Compound; Case; Theory; Remark; Result
zinc-blende SiGe; nickel-on-silicon substitution (Ni_{Si}), an ordered alloy, net spin 1 μB at charge -1 and 2 μB at charge -2; HISS; "the spin is unsure; this method missed its lab check"; "charge-state transition level (-/2-) referenced to the VBM 0.73 eV; charge-state transition level (-/2-) under the CBM 0.62 eV"
ZnO in the wurtzite structure; (0001) film at 0% biaxial strain, uniform polarization reversal through the layered hexagonal structure; r2SCAN+rVV10; "this method missed its lab check; real films switch at far lower fields"; "theoretical intrinsic coercivity from the steepest slope of the polarization-reversal path, forward 28.6 MV/cm; Ec (intrinsic, max. path slope, backward) 28.5 MV/cm"
cluster of 6 Ir atoms on the bare monoclinic HfO2(-111) surface; lowest form found, unreacted with the surface; PBEsol; "the same calculation in r2SCAN+rVV10 missed its lab check; rests on an intact structure that is metastable against reacting with the surface"; "energy per atom to break the cluster up completely into isolated adatoms on the surface 2.33 eV; energy required to detach a single atom from the cluster onto the bare surface as an isolated adatom 2.52 eV; energy per atom above the bulk-metal reference 2.53 eV; mean adsorption energy per atom relative to free atoms (positive = exothermic) 5.84 eV; E_frag (4 + 2 atoms, fragments adsorbed) 2.72 eV; E_frag (3 + 3 atoms, fragments adsorbed) 2.60 eV"
wz-AlN with a cation-site Sc concentration of 8.33%; (0001) film at -3% biaxial strain, one quasi-random Al44Sc4N48 cell, single domain; LDA; not checked against measurements; "piezoelectric modulus e33 1.22 C/m²; piezoelectric modulus e31 -0.82 C/m²; piezoelectric modulus e15 -0.57 C/m²; clamped-film piezoelectric coefficient e31,f -1.21 C/m²"